Computed values

Task: estimate the r2SCAN+rVV10 result for an unsupported (110) nanosheet comprising 8 cationic layers of orthorhombic Pca21-HfO$_{2}$ (polar c axis, 1 O adsorbed as peroxide per 36 Å² cell on each surface) (remark: the same calculation in HSE06 missed its lab check; the k-mesh can miss a band edge).
Answer: ionisation energy I from bulk E$_{v}$ at the face with higher E$_{vac}$ 8.56 eV and IE from the bulk valence band edge (lower-E$_{vac}$ face) 6.73 eV

Task: estimate the r2SCAN+rVV10 result for an unsupported (011) nanosheet comprising 8 cationic layers of orthorhombic Pca21-Hf$_{0.5}$Zr$_{0.5}$O$_{2}$ (polar axis [001], Hf planes alternating with Zr planes, 1×2 cell, 1 × (O²⁻ adsorbed on the + face, O²⁻ removed from the − face) per 75 Å² cell) (remark: not checked against measurements; the k-mesh can miss a band edge).
Answer: ionization potential of the positively poled surface 5.64 eV, IE of the P⁻ face 5.81 eV, electron affinity of the positive polar surface 2.32 eV, electron affinity (EA) on the face with negative polarisation charge 2.49 eV and calculated energy gap (counting any surface states) 3.3 eV

Q: What does one-shot HSE06 on r2SCAN+rVV10 orbitals and geometries give for a slab model of the tetragonal ZrO$_{2}$ (110) surface (P42/nmc, free-standing, 8 cation layers) (hkl for a 3.6 × 3.6 × 5.2 Å cell, adsorbate-free, in-plane cell optimized, areas quoted as cleaved) (remark: this method missed its lab check; the k-mesh can miss a band edge)?
A: The IP (bulk VBM, average of both sides) is 8.90 eV.

Task: estimate the one-shot HSE06 on r2SCAN+rVV10 orbitals and geometries result for a free-standing (0001) film of 6 cation layers cut from α (corundum, R-3c) Ga2O3 (indexed on a 5.0 × 5.0 × 13.4 Å cell, bare) (remark: this method missed its lab check; the k-mesh can miss a band edge).
Answer: IP (bulk VBM, average of both sides) 8.02 eV

Q: What does r2SCAN+rVV10 give for an isolated slab of 5 cation layers cleaved from bulk brookite TiO$_{2}$ parallel to (010) (hkl relative to a 9.2 Å × 5.4 Å × 5.1 Å cell, unpassivated) (remark: the same calculation in HSE06 missed its lab check; the k-mesh can miss a band edge)?
A: The IP (bulk VBM, average of both sides) is 7.43 eV.

Q: What does one-shot HSE06 on r2SCAN+rVV10 orbitals and geometries give for a free-standing θ-Al$_{2}$O$_{3}$(001) slab (C2/m) with 6 cation layers (hkl relative to a 11.8 Å × 2.9 Å × 5.6 Å cell, unpassivated) (remark: not checked against measurements; it may have no barrier to the lower form; only metastable; the k-mesh can miss a band edge)?
A: The ionization energy averaged over both surfaces is 7.65 eV, the mean of the top- and bottom-surface EAs is 3.40 eV and the calculated energy gap (counting any surface states) is 4.2 eV.

Q: What does r2SCAN+rVV10 give for a free-standing (110) film of 10 cation layers cut from zinc blende (F-43m) AlN (orientation referred to a 4.4 Å × 4.4 Å × 4.4 Å cell, 2×2 periodic cell, after adsorption of 3 HF per 54 Å² on each face) (remark: the same calculation in HSE06 missed its lab check; sensitive to the arrangement of H; the k-mesh can miss a band edge)?
A: The IP (bulk VBM, average of both sides) is 7.99 eV.

Task: estimate the r2SCAN+rVV10 result for a freestanding (110)-oriented film of rocksalt MgO (Fm-3m, 5 cation layers thick) (pristine surface) (remark: not checked against measurements; the k-mesh can miss a band edge).
Answer: ionization energy averaged over both surfaces 4.82 eV, mean of the top- and bottom-surface EAs 2.37 eV and calculated energy gap (counting any surface states) 2.5 eV

Q: What does r2SCAN+rVV10 give for a free-standing (001) film of 5 cation layers cut from rutile (P42/mnm) SnO2 (bare) (remark: not checked against measurements; the k-mesh can miss a band edge)?
A: The ionization energy averaged over both surfaces is 6.70 eV, the mean of the top- and bottom-surface EAs is 5.58 eV and the calculated energy gap (counting any surface states) is 1.1 eV.